Computed values

Crystal	Symmetry	System	Functional	Remark	Result
InGaS2	R3m	sheet, 2 layers	PBE+D3(BJ)	doubtful	electron affinity χ 4.9 eV
szomolnokite (H2FeSO5)	C2/c, No. 15	neutral O-site vacancy (next to 2 H), 36-site supercell	DFT-PBEsol	not the ground state	total spin moment per cell 16 μ_B; maximum spin magnetic moment on a single atom 3.368 μ_B
TiGe2O6(001) surface	C2, No. 5	5.8 Å thin film	DFT-PBE	-	valence band maximum below the vacuum level 7.1 eV
BiSbSeTe2	-	P incorporated on the Te sublattice (site 2 of 4) in a sheet, substitution level 1/8	DFT-PBE	-	maximum spin magnetic moment on a single atom 0.085 μ_B